Si(111) surface with each topmost Si atom bonded to one Cl atom, etch step (*Si)3SiCl + HF(g) → (*Si)3SiF + HCl(g) (HF replacing Cl), periodic slab with a lateral area of 1.15 nm²
functional: r²SCAN+rVV10
zero-point correction to the activation barrier (from the adsorbed state): -0.08 eV
zero-point correction to the transition-state energy (relative to the separated reactants): -0.05 eV
zero-point correction to the adsorption energy before reaction: 0.03 eV
zero-point correction to the reaction energy (from the separated reactants to the separated products): -0.04 eV

pair of neutral Br and Ba atoms in vacuum, lowest of the calculated electronic states
functional: scalar-relativistic r²SCAN
highest occupied orbital energy (0.3 Å apart): -3.26 eV
highest occupied orbital energy (0.35 Å apart): -2.52 eV
highest occupied orbital energy (0.4 Å apart): -2.37 eV
highest occupied orbital energy (0.45 Å apart): -3.36 eV
highest occupied orbital energy (0.5 Å apart): -4.30 eV
highest occupied orbital energy (0.6 Å apart): -3.16 eV

decomposition of surface-bound CF2 to surface-bound CF and fluorine adatom on W(110)
functional: harmonic transition-state theory on r²SCAN+rVV10//rev-vdW-DF2
remark: the same calculation in rev-vdW-DF2 missed its lab check on barriers; no saddle, as the path falls straight to the products
log10 of the forward rate constant in s⁻¹ (200 °C): 11.2
log10 of the forward rate constant in s⁻¹ (300 °C): 11.4
log10 of the forward rate constant in s⁻¹ (400 °C): 11.6
log10 of the backward rate constant in s⁻¹ (300 °C, per site at unit coverages): -10.8

InGaZnO4 (amorphous, low density, 4.75 g/cm³), O atom (neighbours Zn at 2.00 Å (which has 4 O), In at 2.03 Å (6 O), In at 2.09 Å (5 O); 3.78 Å from the defect) at an O vacancy (charge 0; the missing O was bonded to 3 In; nearest metals In at 1.9 Å, In at 2.1 Å, In at 2.4 Å, Ga at 3.3 Å and Ga at 3.6 Å), smeared by 1 eV, energy axis anchored to the peak position measured for ZnO
functional: r²SCAN with a full core hole
remark: not checked against measurements; a learned potential made the glass
peak cross-section of the O K-edge absorption (1st of 3 peaks): 0.77 Mb
peak cross-section of the O K-edge absorption (2nd of 3 peaks): 0.89 Mb
peak cross-section of the O K-edge absorption (3rd of 3 peaks): 0.36 Mb

amorphous Al2O3 surface with an OH density of 7.2 nm⁻², reaction O-H* + Si2H6 → O-SiH2(SiH3)* + H2, lateral cell area: 1.11 nm²
functional: optB88-vdW//r²SCAN+rVV10
remark: not checked against measurements; includes a surface proton's move; one patch of a glass that a learned potential made; the slab has a lower form
reaction energy (from the separated reactants to the adsorbed products): -0.62 eV
reaction energy (from the separated reactants to the separated products): -0.52 eV
reaction energy (from the separated reactants to the separated products, with the surface annealed): -1.23 eV
desorption energy of the gaseous product: 0.10 eV

antipolar Pbca ZrO2 (211) slab in vacuum (2 cation layers), pristine surface, indexed using lattice parameters 10.1, 5.3 and 5.1 Å
functional: r²SCAN on r²SCAN+rVV10 geometries
remark: not checked against measurements; it may have no barrier to the lower form; only metastable
surface energy (mean of both faces): 1.2 J/m²
energy relative to the bulk monoclinic (P21/c) phase: 920.1 meV per cation
magnitude of the difference between its faces' vacuum levels: 0.00 eV

Pt_5/ML-WS2 (ML = monolayer), lowest total energy among the structures sampled, no cluster-surface reaction
functional: rev-vdW-DF2
remark: the same calculation in r2SCAN+rVV10 missed its lab check
binding energy per atom against isolated adatoms (positive if bound): 1.13 eV
energy to detach one atom as an isolated adatom: 1.34 eV
energy per atom relative to the bulk metal: 1.99 eV
energy to split into adsorbed clusters of 3 and 2 atoms: 2.84 eV

clean (111) surface of copper, surface Cu atom (bonded to 9 Cu, and to Si of the adsorbate; level with the adsorbate-free surface's top heavy atom) beside reacted SiMeCl3 (split into CH3Cl2Si (on Cu) and Cl (on Cu)), coverage 1.14 × 10¹⁴ cm⁻²
functional: r²SCAN ΔSCF on r²SCAN+rVV10 geometries
remark: its lab check passed, but had no case like this; other products may be lower
core-level Cu 2p3/2 binding energy (from the Fermi level, calibrated to one measured line): 933.24 eV
core-level Cu 2p3/2 binding-energy shift (relative to the substrate's own line): 0.44 eV
initial-state part of the Cu 2p3/2 shift (relative to the substrate's own line): 0.63 eV
final-state (screening) part of the Cu 2p3/2 shift (relative to the substrate's own line): -0.19 eV

amorphous phase of In-Ga-Zn-O with 5:1:3 cation stoichiometry, In atom (with a share of the trapped electrons; neighbours O at 2.26, 2.32, 2.47 and 2.51 Å; nearest metal Ga at 3.12 Å; 3.08 Å from the defect) at interstitial H (charge -1; as a hydroxyl; nearest metals Zn at 2.4 Å, In at 2.5 Å, In at 2.6 Å, In at 2.9 Å and In at 3.1 Å)
functional: HSE06 ΔSCF on r²SCAN geometries
remark: not checked against measurements; a learned potential made the glass; it may ionize in a larger cell; metals trap two of the electrons, and in HSE06 such forms are almost never as stable as charge +1; includes a lasting rearrangement of the glass; without the cell's charged background, about 0.2 eV higher per unit of positive charge
core-level In 3d binding-energy shift (relative to its element's mean in the defect-free film): -0.57 eV

clean (111) surface of iridium, C atom (bonded to 2 H and 2 C) of intact adsorbed EtCOOH, coverage 0.98 × 10¹⁴ cm⁻²
functional: r²SCAN ΔSCF on r²SCAN+rVV10 geometries
remark: not checked against measurements
initial-state part of the C 1s shift (relative to C bonded to 2 H and 2 C in gaseous EtCOOH, after adding the adsorbate-free surface's work function): 1.35 eV

AlH(acac) adsorbed on Al/Ni-terminated NiAl(110), acac: acetylacetonate
functional: rev-vdW-DF2
Al-H bond length within the adsorbate: 1.81 Å

CCHCHCC* dissociation into CCHCHC* and C* on Rh(211)
functional: rev-vdW-DF2
remark: this method missed its lab check
activation barrier from the adsorbed reactant: 1.31 eV

Se-substitutional Au in freestanding ML 2H-MoSe2
functional: rev-vdW-DF2
remark: such values missed their lab check
transition level above valence band (+1/0): 0.52 eV
transition level below conduction band (+1/0): 0.98 eV
transition level relative to the vacuum level (+1/0): -5.02 eV
transition level above valence band (0/-1): 1.37 eV
transition level below conduction band (0/-1): 0.12 eV
transition level relative to the vacuum level (0/-1): -4.17 eV

anatase TiO2 with 2 Al for Ti and 2 interstitial Li in 8 formula units, lowest arrangement found, stress-free, space group P-4m2, the ideal anatase cell's axes a ≤ b
functional: PBEsol on r²SCAN+rVV10 geometries
remark: this method missed its lab check
optical permittivity along a: 6.10
optical permittivity along b: 6.10
optical permittivity along c: 5.23

gas-phase reaction SbCl3(NMe3) → SbCl3 + NMe3
functional: PBE0-D3(BJ)
remark: not checked against measurements
bond dissociation enthalpy at 298 K: 60.2 kJ/mol
reaction entropy at 298 K and 1 bar: 156 J/(mol K)

hydrolytic cleavage of the silicon–carbon bond of the low-k organosilicate model compound Si(OH)F2-CH3 by H3O⁺ in aqueous acid, 3 additional explicit H₂O, etchant at 1 mol L⁻¹, associative reaction path
functional: PBE0-D3(BJ)/SMD//B3LYP-D4
remark: this method missed its lab check; probably too high, as the hydronium must stay beside the bond
Gibbs energy barrier at 25 °C (largest rise from the reactants or any minimum reached first): 185.9 kJ/mol
log10 of the Eyring rate per bond in s⁻¹ (25 °C, 1 mol/L of etchant): -19.8